crystal  space group  system  functional  remark  surface energy [J/m²]
Ni3(AsO4)2  Cmce  (120) surface  r2SCAN+U  -  1.24
TiVW2  Fm-3m  (211) surface  DFT-r2SCAN  -  2.97
chalcopyrite CuAlSe2(1 0 1) slab  -  -  DFT-r2SCAN  -  0.48
Sc4H7(1 1 1) slab  P-43m  -  DFT-r2SCAN  -  1.02
Zr2FeCo3(11-23) slab  R-3m  -  DFT-r2SCAN  -  2.28
Cr6O11(1 1 0) slab  P-1  -  DFT-r2SCAN  -  1.34
MnCoCuGe2  Pmma  (011) surface  DFT-r2SCAN  -  1.34
ordered MgSn0.5Ge0.5N2(2 1 0) slab  Pc  -  DFT-r2SCAN  may be polar  1.84
Fe3Co4Ge2(01-13) slab  P-3m1  -  DFT-r2SCAN  -  1.97
ordered Sr0.5Ca0.5CO3(1 0 1) slab  Pmc21  -  DFT-r2SCAN  -  0.79
ScHfSi2(0 0 1) slab  P21/m  -  DFT-r2SCAN  -  1.52
La2Ni2Ge(1 1 2) slab  Immm  no spin  DFT-r2SCAN  -  0.97